Compound	Symmetry	System	Method	Remark	Result
monoclinic Al5CoCuIrTi2	Pm	-	DFT-PBEsol	-	atomic volume 13.8 Å3/atom
WMo3S4Se4	P3m1	+1.2% biaxial strain in the (0001) plane	GFN1-xTB (tight binding)	doubtful: it relaxed to a cell whose proportions differ from the given one's by over 8%	strain energy E_s 2.943 meV atom⁻¹; mean in-plane stress (negative in compression) 2.087 GPa